Simulation summary

r2SCAN+rVV10//rev-vdW-DF2 run on reaction of cyclopentadienylzirconium trichloride (ZrCpCl3*) with AlI2* to ZrCpCl2* + AlClI2* on Al-terminated D0_23 ZrAl3(110) (remark: the same calculation in rev-vdW-DF2 missed its lab check) finished: activation barrier from the separately adsorbed reactants = 0.26 eV